Calculated properties

With WC, we obtain for Fe₅Si₂Ge (I4/mmm) (remark: doubtful: it includes the strain energy of another functional's geometry) a mixing energy relative to Fe₅Si₃ and Fe₅Ge₃ in the Im3̄m structure of 14.50 meV atom⁻¹.